Computed values

When the reaction Hthd → thd* + H* (by O-H scission; Hthd = 2,2,6,6-tetramethyl-3,5-heptanedione (enol)) on amorphous HfO2 surface with an OH density of 6.7 nm⁻² (A = 2.39 nm² per cell) is calculated with r²SCAN+rVV10 (remark: an unconfirmed saddle; one patch of a glass that a learned potential made; other bonds change too), the dTS(H–O) of the bond formed in the reaction is 1.31 Å, the dTS(O–Hf) of the bond formed in the reaction is 2.21 Å, the dTS(O–H) of the bond cleaved in the reaction is 1.13 Å and the lower bound on the imaginary frequency along the reaction coordinate at the transition state is 106 cm^-1.